CdHfF6 (001) (Fm-3m), 12.6 Å slab / GGA-PBEsol / surface energy γ: 0.30 J/m2
Fe3Ge (Fm-3m), (110) surface, 4.0 Å film / MGGAC / calculated bandgap: 0.00 eV
Cs2MgMnF6 (P4/mmm) / GGA-PBEsol / Hill-averaged shear modulus G_H: 35.81 GPa / Hill Young's modulus E_H: 91.90 GPa / single-crystal elastic constant C11: 122.5 GPa / single-crystal elastic constant C12: 38.51 GPa / single-crystal elastic constant C13: 51.02 GPa / single-crystal elastic constant C33: 109.7 GPa
Li2PdBr6 (P-31m), ultrathin sheet, 3-layer / LDA / CBM depth below vacuum: 5.87 eV